With HSEsol, we obtain for Cu12TaNb3Te16 in I-43m a calculated band gap with spin-orbit coupling of 1.45 eV, a density of 6.56 g/cm³ and an energy above competing phases of 0 meV/atom.
With r²SCANh, we obtain for Mg15CdZn8Se16S8 in P1 a calculated band gap with spin-orbit coupling of 3.51 eV, a density of 3.65 g/cm³ and an energy above competing phases of 31 meV/atom.
Calculations on Al7V24SbO72 in P-1 with hybrid DFT (HSE06) yield a calculated band gap with spin-orbit coupling of 2.03 eV.
With hybrid DFT (HSE06), we obtain for CeHf7O16 in P-1 a calculated band gap with spin-orbit coupling of 3.74 eV.
Calculations on CaBe15Si16As32 in I-4 with r²SCANh yield a calculated band gap with spin-orbit coupling of 1.65 eV, a density of 4.06 g/cm³ and an energy above competing phases of 42 meV/atom.
Calculations on Ag16Ga8AlB7Se32 in I-4 with hybrid DFT (HSE06) yield a calculated band gap with spin-orbit coupling of 1.84 eV, a density of 5.69 g/cm³ and an energy above competing phases of 23 meV/atom.
Calculations on PbMg8Hg16Cd7S32 in I-42m with HSEsol yield a calculated band gap with spin-orbit coupling of 1.18 eV, a density of 5.76 g/cm³ and an energy above competing phases of 31 meV/atom.
With HSEsol, we obtain for Ag8InGa7Te8S8 in P1 a calculated band gap with spin-orbit coupling of 1.42 eV, a density of 5.62 g/cm³ and an energy above competing phases of 35 meV/atom.
Calculations on Ba8ZrTi7O24 in I4mm with hybrid DFT (HSE06) yield a calculated band gap with spin-orbit coupling of 3.34 eV.
Calculations on Be16PbSi15As16P16 in P1 with r²SCANh yield a calculated band gap with spin-orbit coupling of 1.67 eV, a density of 3.57 g/cm³ and an energy above competing phases of 21 meV/atom.
With r²SCANh, we obtain for Y4Bi8Ta3PO28 in P2/m a calculated band gap with spin-orbit coupling of 2.36 eV, a density of 8.45 g/cm³ and an energy above competing phases of 134 meV/atom.
With r²SCANh, we obtain for Ba15CdZr12Ti4O48 in Cm a calculated band gap with spin-orbit coupling of 4.04 eV, a density of 6.16 g/cm³ and an energy above competing phases of 25 meV/atom.
Calculations on Mg7ZnGa16Si8As32 in I-42m with r²SCANh yield a calculated band gap with spin-orbit coupling of 1.64 eV, a density of 4.51 g/cm³ and an energy above competing phases of 13 meV/atom.
With r²SCANh, we obtain for Ba4ZnSn11O16 in Pm a calculated band gap with spin-orbit coupling of 2.48 eV, a density of 5.77 g/cm³ and an energy above competing phases of 87 meV/atom.
Calculations on CaZn7Ge8Te8O48 in P312 with r²SCANh yield a calculated band gap with spin-orbit coupling of 3.94 eV, a density of 6.08 g/cm³ and an energy above competing phases of 16 meV/atom.
Calculations on Mg8Cd7ZnO16 in P-1 with r²SCANh yield a calculated band gap with spin-orbit coupling of 3.02 eV, a density of 6.20 g/cm³ and an energy above competing phases of 70 meV/atom.
Calculations on Cs16MgHg7I8Br24 in Cm with HSEsol yield a calculated band gap with spin-orbit coupling of 3.41 eV, a density of 4.51 g/cm³ and an energy above competing phases of 11 meV/atom.
With B3LYP, we obtain for Y4In3Ga(AsO4)8 in I-42m a calculated band gap with spin-orbit coupling of 4.42 eV, a density of 5.08 g/cm³ and an energy above competing phases of 79 meV/atom.
With hybrid DFT (HSE06), we obtain for Ag16ScGa15Se24S8 in P1 a calculated band gap with spin-orbit coupling of 1.66 eV, a density of 5.28 g/cm³ and an energy above competing phases of 16 meV/atom.
With HSEsol, we obtain for Mg4Cd8Zn4OTe15 in P1 a calculated band gap with spin-orbit coupling of 1.07 eV, a density of 5.44 g/cm³ and an energy above competing phases of 103 meV/atom.
With hybrid DFT (HSE06), we obtain for In24NbAs7O56 in C2 a calculated band gap with spin-orbit coupling of 2.64 eV.
With r²SCANh, we obtain for Cu16InAl15Se16S16 in C2 a calculated band gap with spin-orbit coupling of 2.41 eV, a density of 4.28 g/cm³ and an energy above competing phases of 15 meV/atom.
With hybrid DFT (HSE06), we obtain for GaAl7N8 in Cm a calculated band gap with spin-orbit coupling of 5.24 eV, a density of 3.66 g/cm³ and an energy above competing phases of 3 meV/atom.
Calculations on Sc17Ir6SbO36 in P1 with r²SCANh yield a calculated band gap with spin-orbit coupling of 3.10 eV, a density of 6.15 g/cm³ and an energy above competing phases of 91 meV/atom.
With hybrid DFT (HSE06), we obtain for LuCu4Rh3(SO4)8 in C2/m a calculated band gap with spin-orbit coupling of 1.84 eV, a density of 3.75 g/cm³ and an energy above competing phases of 51 meV/atom.
Calculations on Ca7CoZr12O32 in Cm with hybrid DFT (HSE06) yield a calculated band gap with spin-orbit coupling of 4.93 eV.
Calculations on Sr16Y8Ta7NbO48 in I4/m with hybrid DFT (HSE06) yield a calculated band gap with spin-orbit coupling of 5.21 eV.
Calculations on CaCd11Zn4S16 in I-42m with r²SCANh yield a calculated band gap with spin-orbit coupling of 2.44 eV, a density of 4.42 g/cm³ and an energy above competing phases of 40 meV/atom.
With HSEsol, we obtain for In31PTe32S16 in Cm a calculated band gap with spin-orbit coupling of 1.23 eV, a density of 5.27 g/cm³ and an energy above competing phases of 57 meV/atom.
Calculations on Ca15PbBi32O64 in C2/m with hybrid DFT (HSE06) yield a calculated band gap with spin-orbit coupling of 2.31 eV.
Calculations on Cu24NbP7Se16S16 in Cm with r²SCANh yield a calculated band gap with spin-orbit coupling of 1.53 eV, a density of 4.95 g/cm³ and an energy above competing phases of 37 meV/atom.
With hybrid DFT (HSE06), we obtain for Y9Ga5S21 in R3 a calculated band gap with spin-orbit coupling of 2.59 eV.